Simulation summary

Within RPBE//rev-vdW-DF2, the surface reaction CH3N(CH2)CH3* + O* ⟶ CH3N(CH)CH3* + OH* on the Ru(0001) slab is found to have an E_a relative to separately adsorbed reactants of 1.47 eV. the Langmuir–Hinshelwood step Al(CH3)3Cl* + MoO2Cl* → Al(CH3)2Cl* + MoO2(CH3)Cl* on Mo(321) was studied in r2SCAN+rVV10//rev-vdW-DF2 (remark: the same calculation in rev-vdW-DF2 missed its lab check; close to its periodic image, so may depend on the cell's size; the barrier may be far too high, as the path may not begin at the reactant's lowest pose; only an estimate, as no saddle converged), where its E_a relative to separately adsorbed reactants equals 0.21 eV. the reaction Rh(chd)* + O* → Rh(cyclo[CH2CHCHCHCHCH])* + OH* on Rh(211) (chd: 1,3-cyclohexadiene) was studied in r2SCAN+rVV10//rev-vdW-DF2 (remark: the same calculation in rev-vdW-DF2 missed its lab check; the slab's lower magnetic state isn't used), where its E_a relative to separately adsorbed reactants equals 1.40 eV. Within r2SCAN+rVV10//rev-vdW-DF2, the surface reaction CH3CH2OH* + Cl* ⟶ CH3CH2O* + HCl* on the Ir(111) slab (remark: the same calculation in rev-vdW-DF2 missed its lab check) is found to have an E_a relative to separately adsorbed reactants of 1.52 eV.